Calculated properties

[DD-RSH-CAM with spin-orbit coupling] monoclinic GeAsS [C2/m]: computed excess of the smallest direct bandgap over the fundamental bandgap at the DD-RSH-CAM level = 0.03 eV
[DD-RSH-CAM with spin-orbit coupling] tetragonal Pb2IF3 [P4/nmm]: computed excess of the smallest direct bandgap over the fundamental bandgap at the DD-RSH-CAM level = 0.00 eV
[DD-RSH-CAM with spin-orbit coupling] monoclinic RbSCN (rubidium thiocyanate) [Cm]: computed excess of the smallest direct bandgap over the fundamental bandgap at the DD-RSH-CAM level = 0.00 eV
[DD-RSH-CAM with spin-orbit coupling] Li2B3N3I2 [P321]: computed excess of the smallest direct bandgap over the fundamental bandgap at the DD-RSH-CAM level = 0.20 eV